Calculated properties

With PBEsol + SOC, we obtain for Li5Tl2 (space group R-3m) a Drude plasma frequency in the a direction of 5.4 eV and a plasma energy along the c axis of 4.7 eV.